a-Al2O3 (7.2 OH/nm²), reaction SiCl4 → SiCl3* + Cl* (with one of the surface's OH pulled off it and onto the Si in the product's settled form, so that the unit has no bond to the surface), 1.11 nm² cell by r2SCAN+rVV10 (remark: one patch of a glass that a learned potential made; other bonds change too; the slab has a lower form) => Bader charge on the reacting Al atom in the transition state 2.60 e, Bader charge on the reacting O atom in the transition state -1.52 e, Bader charge on the reacting Si atom in the transition state 3.08 e, Bader charge on the reacting Cl atom in the transition state -0.75 e